Computed values

[r2SCAN + transition-state theory] interstitial H in a-InGaZnO₄ at a reduced density of 5.24 g/cm³, independent structural model 7 with 168 atoms (remark: a learned potential made the glass; the activation energy is too high, to judge by measurements): log10 of the defect's diffusivity in cm²/s (at 100 °C, Fermi level at the conduction band minimum, with trapping at charge -1) = -18.9, log10 of the defect's diffusivity in cm²/s (at 200 °C, Fermi level at the conduction band minimum, with trapping at charge -1) = -15.2, log10 of the defect's diffusivity in cm²/s (at 300 °C, Fermi level at the conduction band minimum, with trapping at charge -1) = -12.8, log10 of the defect's diffusivity in cm²/s (at 400 °C, Fermi level at the conduction band minimum, with trapping at charge -1) = -11.1